Computed values

When a neutral oxygen monovacancy (VO) in Nb4Cu5O12 [C2/m] is calculated with DFT (r2SCAN), the vacancy-induced change in total magnetic moment is -2 μ_B.
When the (101) surface of Mg15PbSb8N24 [P1] is calculated with DFT (r2SCAN) (remark: may be polar), the surface formation energy is 1.33 J/m².
We ran DFT (r2SCAN) on AlBe2CuS4 [I-4] and found that its shear modulus μ is 52 GPa and its Young's modulus (Y) is 132 GPa.
When TiCuCsTe3 [Cmcm] is calculated with r2SCAN+rVV10, with faces that a learned potential relaxed and DFT didn't, the energy of formation of a 5 nm nanocrystal based on surface slabs optimised with an ML potential instead of DFT is -0.727 eV per atom.
When Ac4SbSi2O8F [P21/m] is calculated with DFT (r2SCAN), the heat of formation is -3.36 eV per atom.
When ReWC [P63mc] is calculated with DFT (r2SCAN), the shear modulus μ is 174 GPa and the Young's modulus (Y) is 453 GPa.
We ran DFT (r2SCAN) on the (10-11) surface of MoTaN2 [P63/mmc] and found that its surface formation energy is 2.48 J/m².
We ran optB86b-vdW on Tl2SrTe2 [P4/nmm] and found that its atomic volume is 35.1 Å^3/atom.